Task: estimate the RPBE result for the (001) C11b MoSi2 surface.
Answer: dissociative adsorption barrier of gas-phase NH3 (RPBE) 0.14 eV, dissociation barrier of adsorbed NH3 (RPBE) 0.59 eV, transition-state energy E_TS for dissociative adsorption of NH3 with the RPBE functional 0.14 eV, RPBE molecular adsorption energy of NH3 -0.45 eV and RPBE energy of NH3 fragments coadsorbed on neighboring sites -1.01 eV

Q: What does RPBE give for the (001) face of orthorhombic barium strontium aluminum silicide (BaSr2Al2Si2) (Immm, no. 71)?
A: The dissociative adsorption barrier of gas-phase NH3 (RPBE) is 0.31 eV, the dissociation barrier of adsorbed NH3 (RPBE) is 0.80 eV, the transition-state energy E_TS for dissociative adsorption of NH3 with the RPBE functional is 0.31 eV, the RPBE molecular adsorption energy of NH3 is -0.49 eV and the RPBE energy of NH3 fragments coadsorbed on neighboring sites is -0.69 eV.

Task: estimate the RPBE result for the (10-11) hexagonal La-Cu compound LaCu2 surface (P6/mmm, no. 191).
Answer: dissociative adsorption barrier of gas-phase NH3 (RPBE) 0.51 eV, dissociation barrier of adsorbed NH3 (RPBE) 1.01 eV, transition-state energy E_TS for dissociative adsorption of NH3 with the RPBE functional 0.51 eV, RPBE molecular adsorption energy of NH3 -0.51 eV and RPBE energy of NH3 fragments coadsorbed on neighboring sites -0.92 eV

Q: What does RPBE give for the (10-1) monoclinic Ca-La-Ni-Cu compound CaLaNiCu3 surface (Cm, no. 8)?
A: The dissociative adsorption barrier of gas-phase NH3 (RPBE) is 0.43 eV, the dissociation barrier of adsorbed NH3 (RPBE) is 0.97 eV, the transition-state energy E_TS for dissociative adsorption of NH3 with the RPBE functional is 0.43 eV, the RPBE molecular adsorption energy of NH3 is -0.54 eV and the RPBE energy of NH3 fragments coadsorbed on neighboring sites is -0.71 eV.

Task: estimate the RPBE result for the (10-13) surface of SrCuSi (P63/mmc).
Answer: dissociative adsorption barrier of gas-phase NH3 (RPBE) 0.28 eV, dissociation barrier of adsorbed NH3 (RPBE) 0.94 eV, transition-state energy E_TS for dissociative adsorption of NH3 with the RPBE functional 0.28 eV, RPBE molecular adsorption energy of NH3 -0.66 eV and RPBE energy of NH3 fragments coadsorbed on neighboring sites -1.22 eV

Q: What does RPBE give for the (102) face of tetragonal neodymium magnesium tin antimonide (NdMgSnSb) (P4/nmm, no. 129) (remark: on (102), nearest to Nd and Sn)?
A: The dissociative adsorption barrier of gas-phase NH3 (RPBE) is 0.27 eV, the dissociation barrier of adsorbed NH3 (RPBE) is 1.07 eV, the transition-state energy E_TS for dissociative adsorption of NH3 with the RPBE functional is 0.27 eV and the RPBE energy of NH3 fragments coadsorbed on neighboring sites is -0.80 eV.

Q: What does RPBE give for the (201) tetragonal Ca-Mg-Ga compound Ca2MgGa2 surface (P4/mbm, no. 127)?
A: The dissociative adsorption barrier of gas-phase NH3 (RPBE) is 0.55 eV, the dissociation barrier of adsorbed NH3 (RPBE) is 1.16 eV, the transition-state energy E_TS for dissociative adsorption of NH3 with the RPBE functional is 0.55 eV, the RPBE molecular adsorption energy of NH3 is -0.62 eV and the RPBE energy of NH3 fragments coadsorbed on neighboring sites is -0.63 eV.